DFT results

Al₂Sc₃YN₆ [Pmm2, No. 25] was studied in PET-MAD-S 1.6+D3(BJ) (machine-learned potential) (remark: without LO-TO splitting), where its highest-frequency Γ mode without LO–TO splitting equals 762 cm⁻¹. A sheet of Mo2Se2TeS (+0.75% biaxial strain in its plane) was studied in DFT-r2SCAN, where its work function φ equals 5.21 eV.